Simulation summary

## triclinic MgBePb2P2As2 in P1
SevenNet-0 (machine-learned potential) results
highest Gamma-point phonon wavenumber of the calculated cell: 476.2 cm⁻¹

## orthorhombic PbCdSn2Te4 in Pmmm
DFT (LDA) results
highest Gamma-point phonon wavenumber of the calculated cell: 118.4 cm⁻¹

## orthorhombic LaGaTeSe in Pmc21
DFT-HSE06 results
highest Gamma-point phonon wavenumber of the calculated cell: 206.5 cm⁻¹
excess enthalpy over a mechanical mixture of Pmc21 LaGaSe2 and Pmc21 LaGaTe2: -1.316 meV atom⁻¹

## Sc4S3O5 in Cm
DFT-r2SCAN results
highest Gamma-point phonon wavenumber of the calculated cell: 728.5 cm⁻¹

## rhombohedral LaGaO3
DFT-r2SCAN results
highest Gamma-point phonon wavenumber of the calculated cell: 718.9 cm⁻¹

## orthorhombic MgNiO2 in Pmmm, -1.5% uniaxial strain along [001]
DFT-r2SCAN results
highest Gamma-point phonon wavenumber of the calculated cell: 563.6 cm⁻¹
maximum spin magnetic moment on a single atom: 1.574 μB
elastic strain energy: 2.109 meV atom⁻¹
uniaxial normal stress (compression negative): -5.143 GPa

## orthorhombic Cs4Cu3Ag in Pmm2
DFT-r2SCAN results
highest Gamma-point phonon wavenumber of the calculated cell: 214.8 cm⁻¹

## YScNb2O8 in P2
SevenNet-l3i5+D3(BJ) (machine-learned potential) results
highest Gamma-point phonon wavenumber of the calculated cell: 792.0 cm⁻¹